First-principles data

| compound | system | theory | bond length from In to the ligand's phosphoryl O [Å] | r_min(In–O_water) [Å] | greatest indium–oxygen bond length to an aqua ligand [Å] |
|---|---|---|---|---|---|
| aqueous [In(H2PO4)2(H2O)4]⁺ | octahedral, singlet, ligand bound by 2 phosphoryl O, protonated at phosphoryl O ×4; ligand, in any protonation state: phosphate | B3LYP-D4/C-PCM with no outer waters | 2.128 | 2.216 | 2.245 |